When Sc5Cu2Te [I4/mcm] is calculated with r2SCAN, the bandgap calculated with spin–orbit coupling (SOC) is 0.00 eV.